First-principles data

## individual HF molecule on an unsupported, one-atom-thick h-BN membrane perforated by removing one six-atom ring, with each of the 6 rim atoms bonded to one hydrogen atom
transition-state theory on HSE06-D3(BJ) on r2SCAN+rVV10 geometries results
remark: not checked against measurements; rough, by a factor of ten or more; no tunnelling
log10 of the rate of crossing the barrier through the sheet in s⁻¹ (per opening, from the gas at 1 bar, 25 °C): -6.6
log10 of the rate of crossing the barrier through the sheet in s⁻¹ (per opening, from the gas at 1 bar, 400 °C): 0.0

## CO/porous graphene (one molecule, free-standing sheet, one C6 ring removed, 6 rim atoms with one H each)
transition-state theory on rev-vdW-DF2 on r2SCAN+rVV10 geometries results
remark: not checked against measurements; rough, by a factor of ten or more; no tunnelling
log10 of the rate of crossing the barrier through the sheet in s⁻¹ (per opening, from the gas at 1 bar, 25 °C): -24.0
log10 of the rate of crossing the barrier through the sheet in s⁻¹ (per opening, from the gas at 1 bar, 400 °C): -7.9